Calculated properties

Task: estimate the r²SCAN+SOC result for In5N2AsSb2 (010) [#8] (thickness t = 4.0 Å).
Answer: valence band maximum below the vacuum level 5.3 eV

Task: estimate the HISS result for Ag2In3 (100) [#12] (thickness t = 9.0 Å) (remark: doubtful).
Answer: density of states N(E) averaged over approximately EF ± 0.2 eV 0.325 states/eV per atom

Task: estimate the r²SCAN+rVV10 result for MgPt2In (100) [#139] (thickness t = 4.2 Å).
Answer: vacuum work function 4.1 eV

Q: What does HSE06 give for a (10-10) thin film of MgCd3Zn2S6 (~12 Å thick ({11-20} of the parent hexagonal lattice), outermost S replaced by O)?
A: The calculated lowest direct bandgap is 3.054 eV.